Computed values

TlCu2Se2 (I4/mmm, no. 139) (r2SCAN structure) was studied in HSE06, where its product of bulk resistivity and electron mean free path for current along a, with constant mean free path equals 17.3 ×10⁻¹⁶ Ω m², its (ρ₀λ)_c, constant mean free path equals 66.5 ×10⁻¹⁶ Ω m² and its ρ·λ (constant-MFP model, with ρ taken as 3/Tr σ) equals 23.0 ×10⁻¹⁶ Ω m².
Sc(CH3)Cl2* + H* → ScCl2* + CH4* on Al3Sc(111) (Al/Sc termination) was studied in optB88-vdW//rev-vdW-DF2 (remark: this method puts whole depositions too far uphill), where its ΔE of reaction with adsorbates at infinite separation equals 0.07 eV.
Interstitial Ta (Ta_i) in YAG (Y3Al5O12) (Ia-3d, no. 230) was studied in HSE06, where its distance between Ta and its nearest neighbor O in the +5 charge state equals 1.85 angstrom, its distance between Ta and its nearest neighbor O in the +4 charge state equals 1.85 angstrom, its distance between Ta and its nearest neighbor O in the +3 charge state equals 1.93 angstrom, its distance between Ta and its nearest neighbor O in the +2 charge state equals 1.87 angstrom, its distance between Ta and its nearest neighbor O in the +1 charge state equals 1.95 angstrom and its distance between Ta and its nearest neighbor O in the -1 charge state equals 2.15 angstrom.
The reaction Si-H* + SiMe3(NMe2) → Si-NMe2* + SiHMe3 (SiMe3(NMe2) = (dimethylamino)trimethylsilane) on Si(100)-(2×1), with one H on each dimer atom (1.18 nm² cell) was studied in optB88-vdW//r2SCAN+rVV10 (remark: r2SCAN+rVV10 missed its lab check on barriers), where its activation energy from the adsorbed state equals 1.42 eV and its ΔE_TS (vs. separated reactants) equals 0.81 eV.
Within DD-PBE0 on HSE06 geometries, a C vacancy defect paired with a Si vacancy defect (VC–VSi) in 3C-SiC (F-43m, no. 216) (3C polytype, charge 0, spin 1, about C3v symmetry, nucleus: Si with 4 C at 1.83 to 1.91 Å, 1.83 Å from the atom with the most spin, mean of 6 alike) is found to have a Voronoi spin population of the atom of 0.011 electrons.
Within r2SCAN+rVV10, a single Cu adatom on Ta(110) with Sb in a quarter of its top layer (remark: probably depends on the cell's size; the added element's arrangement is assumed) is found to have an energy change on exchange with a top-layer atom of -0.560 eV.
interstitial S at the (10 -6 -4 1)/(8 -6 -2 -9) asymmetric grain boundary (70°) of hcp Ru (site ranked 11 of 76 from the most stable by a learned potential, 0.99 solute atoms per nm²) was studied in r2SCAN + Landauer transport (remark: this method missed its lab check on pure metals' clean boundaries), where its RA_doped − RA_clean equals 0.062 fΩ m², its resistance-area product equals 0.822 fΩ m², its average reflection probability R for electrons incident from the (10 -6 -4 1) grain equals 53.7 %, its average reflection probability R for electrons incident from the (8 -6 -2 -9) grain equals 59.2 % and its area-normalised Landauer conductance, G/A equals 0.6870 ×10¹⁵ S/m².
the reaction Mo(N(CH3)2)4* + O* → Mo(CH3NCH2)(N(CH3)2)3* + OH* on Mo(321) was studied in optB88-vdW//rev-vdW-DF2 (remark: the same calculation in rev-vdW-DF2 missed its lab check), where its barrier height from the separately adsorbed reactants equals 0.95 eV.
the P21/c monoclinic phase of ZrO2 with Ni dopants at 6.25% of cation sites and charge-neutralizing O vacancies at 3.12% of sites (stress-free, one quasi-random Zr30Ni2O62 cell) was studied in HSE06 on r2SCAN+rVV10 geometries (remark: not checked against measurements), where its energy relative to the polar orthorhombic Pca2_1 phase equals -66.6 meV per formula unit.
Within HSE06 on r2SCAN geometries, an O atom (neighbours Ga at 1.88 Å (which has 4 O), Ga at 1.90 Å (4 O), Ga at 1.99 Å (5 O); 3.3 Å from the defect) at an O vacancy (charge +2; the missing O was bonded to 1 In, 1 Ga and 1 Zn; nearest metals Zn at 2.4 Å, In at 2.5 Å, Ga at 2.8 Å, Zn at 3.1 Å and Zn at 3.3 Å) in amorphous In-Ga-Zn oxide (In:Ga:Zn = 1:3:2) (remark: such values missed their lab check; a learned potential made the glass) is found to have a C_Q(¹⁷O) of 4.50 MHz and a quadrupolar asymmetry parameter η_Q of 0.27.
Within B2GP-PLYP-D3(BJ)//ωB97X-D3(BJ), the gas-phase dissociation Nb(vinyl)F4 → Nb(vinyl)F3 + F (remark: not checked against measurements) is found to have a BDE(0 K) of 5.36 eV.
Within HSE06, monolayer 1T-HfSe2 (free-standing) containing O2_Se (remark: the same atoms are lower as another defect; a carrier spreads over the cell; such sites, shapes and spins missed their lab check) is found to have a M_tot (spin only, q = -1) of 1 μ_B.
Au hopping between interstitial positions in bixbyite In2O3 (Ia-3, no. 206) (path: the lowest for long-range travel, charge +1) was studied in r2SCAN (remark: not checked against measurements), where its E_m(ΔV/V_0 = -1.5%, hydrostatic strain) equals 1.061 eV, its E_m(ΔV/V_0 = +1.5%, hydrostatic strain) equals 0.920 eV, its E_m at -2% biaxial (001) in-plane strain, most favourable orientation equals 1.044 eV, its E_m at +2% biaxial (001) in-plane strain, most favourable orientation equals 0.849 eV, its minimum hopping barrier among orientations at ε = -1% under uniaxial stress σ ∥ [110] equals 1.008 eV and its minimum hopping barrier among orientations at ε = +1% under uniaxial stress σ ∥ [110] equals 0.966 eV.
Within HSE06-D3//r2SCAN+rVV10, HfCl4 adsorbed on dried amorphous SiO2, with strained, exposed Si and 1.4 free OH per nm² (coverage 0.69 per nm², reacted: split into HfCl3 (on O) and Cl (on Si), 1 Hf-Cl bond opened) (remark: the same calculation in r2SCAN+rVV10 missed its lab check; one small patch, and a learned potential made the glass; the surface is metastable, as it has a lower form; other products may be lower) is found to have a reactive adsorption energy from the gas (negative if exothermic) of -3.22 eV.
A Ga atom (bonded to 4 O; 2.46 Å from the defect) at an O vacancy holding two H (charge 0; as two H on metals; the missing O was bonded to 1 In and 2 Ga; nearest metals Ga at 2.1 Å, Ga at 2.4 Å, In at 2.5 Å, Ga at 2.9 Å and Ga at 3.3 Å) in amorphous In-Ga-Zn-O (In:Ga:Zn = 1:4:1) was studied in LAK on r2SCAN geometries (remark: such values missed their lab check; a learned potential made the glass), where its gallium-71 quadrupolar coupling C_Q equals 27.2 MHz.
Within CCSD(T)//PBE0-D3(BJ), the gas-phase reaction WO2HBr → WO2 + HBr (remark: not checked against measurements; the saddle lies below the separated products) is found to have a ΔH‡_298K for a single step of 319.3 kJ mol⁻¹.
Within r2SCAN + T-matrix and Boltzmann transport, a substitutional Sc impurity at the Ga site (ScGa) in monoclinic Ga2O3 (octahedral Ga site, neutral, 1e20 defects/cm³, averaged over directions) (remark: this method missed its lab check) is found to have a lattice thermal conductivity (T = 300 K, boundary mean free path Λ_b = 20 nm) of 6.00 W/m·K, a lattice thermal conductivity (T = 300 K, boundary mean free path Λ_b = 100 nm) of 9.89 W/m·K and a lattice thermal conductivity (T = 300 K, boundary mean free path Λ_b = 1000 nm) of 15.0 W/m·K.
Ce on the Hf sublattice at the 180° domain boundary on (010) in polar orthorhombic HfO2 (Pca2_1, No. 29) (with the tetragonal pattern kept and the polar layers in register, charge 0, defect at (0, 0, 0) of the non-polar parent's cell, one defect per 53 Å² of wall) was studied in LDA on r2SCAN+rVV10 geometries (remark: not checked against measurements), where its binding energy of the defect to the domain wall, positive for attraction equals 0.292 eV and its abs(E_domain 1 − E_domain 2) of the defect equals 0.002 eV.
Within LAK on r2SCAN geometries, a Zn atom (bonded to 4 O at 1.92 to 2.01 Å) in amorphous In-Ga-Zn-O (In:Ga:Zn = 5:1:6) (defect-free, quenched sample 1) (remark: such values missed their lab check; a learned potential made the glass) is found to have a ⁶⁷Zn NQCC (C_Q) of 17.2 MHz.
interstitial C in a stack of orthorhombic Hf0.5Zr0.5O2 between TiN(111) electrodes with 5.6 more O per nm² (1.4 Å from the electrode's outer plane at interface 1, 6.3×10¹³ per cm²) was studied in r2SCAN (remark: one site in one model; the defect moves or rebonds away from this site), where its number of electrons the electrode gains from the defect, from Bader analysis equals -0.63, its d(C–Ti), shortest bond of the C atom equals 2.08 angstrom and its Q_Bader(C) equals -2.01 e.
Within r2SCAN, a substitutional B impurity at the Si site paired with a Si-on-N antisite defect (BSi–SiN) in beta-Si3N4 (charge +2, C1 symmetry, local vibrational mode: the 2nd highest of 2, in a phonon gap) (remark: its lab check passed, but had no case like this; may lie within the host's longitudinal optical band) is found to have a harm. freq. of 772 cm⁻¹ and an ω_harm (defect B: ¹¹B → ¹⁰B) of 776 cm⁻¹.
the gas-phase dissociative electron attachment e⁻ + GaMe(NH2) → GaMe + NH2⁻ was studied in CCSD(T)//ωB97X-D3(BJ) (remark: not checked against measurements), where its 0 K thermochemical limit for the reaction equals 1.38 eV.
Within optB86b-vdW, a 3-layer stack of BN in Ab Bc Cb stacking (sites lettered from the bottom, anions in capitals) (remark: not checked against measurements) is found to have an E_VBM − E_vac (top side) of -5.864 eV and a conduction band minimum relative to the top vacuum level of -1.655 eV.
*SiHN(C(CH3)(NCH3))(CH3) → *Me-amd + *SiH on RuSi(110) (CsCl type, Ru/Si-term.) (Me-amd: N,N'-dimethylacetamidinate) was studied in optB88-vdW//rev-vdW-DF2 (remark: not checked against measurements), where its ΔE of reaction with adsorbates at infinite separation equals 0.43 eV.